First-principles data

formula	space group	case	theory	remark	result	experiment
BiSbSeTe2	-	freestanding sheet	PBE+D3(BJ)	doubtful	ionisation energy 5.07 eV	-
A15 Nb3Ge	Pm-3n, #223	-	r²SCAN	-	density ρ 8.569 g cm⁻³; mean distance to the closest neighbouring atom 2.648 angstrom; length of lattice vector a 5.145 angstrom; average distance between Ge and its 12 nearest neighbours 2.876 angstrom	density = 8.47 g/cm³ (β-W type, X-ray density), a = 5.174 Å (A15, neutron-irradiated to 3.4e19 n/cm2, order parameter 0.46)
monoclinic Ti2TaNbMo4	P2/m, #10	SL with (m, n) = (1, 1)	LDA	-	computed band gap E_g 0.00 eV	-
PdBrCl	Cc	1 + 1 superlattice	GLLB-SC	-	m_e* 0.72 m_0	-